formula	symmetry	functional	remark	average spin moment ms per V site including the moments it induces [Bohr magnetons]
Ag2NbS4V	No. 187	r²SCAN	With all its spins parallel, the crystal lies 66 meV per spin above this order in r2SCAN, which is far less than in the model. So its spins don't follow the model, and none of these values can be relied on	0.93